Simulation summary

When strontium copper yttrium sulfide (SrCuYS3) (Cmcm) (on the lattice of SrCuBiS3) is calculated with PBEsol, the calculated E_gap is 1.22 eV.
When HfPdGeSi (Pmn21) is calculated with HISS, the calculated E_gap is 0.00 eV.
When the Cr-Rh compound CrRh4 (I4/m) is calculated with WC, the calculated E_gap is 0.00 eV.
When La2SeS3 (Imm2) is calculated with LDA, the calculated E_gap is 1.34 eV.
We ran HISS on Ti2GeSi3 (P4/nmm) and found that its calculated E_gap is 0.00 eV.
When TaVWRu (P4mm) is calculated with r²SCAN, the calculated E_gap is 0.00 eV.
When In4GeBi2S (I-42m) is calculated with HSE06, the calculated E_gap is 0.00 eV.
When BaCuAgSnS3Se (P1) is calculated with SOGGA, the calculated E_gap is 0.83 eV.
We ran OFR2 on the Ta-Ni-Pt compound Ta6Ni3Pt (Amm2) and found that its calculated E_gap is 0.00 eV.
When the W-Al-Cu compound WAl2Cu (P4/mmm) is calculated with r²SCAN, the calculated E_gap is 0.00 eV.
When Ga2AlPTe3 (Cm) is calculated with PBEsol0, the calculated E_gap is 1.40 eV.
We ran HSE06 on Cu2ZnSiSSe3 (Cm) and found that its calculated E_gap is 1.78 eV.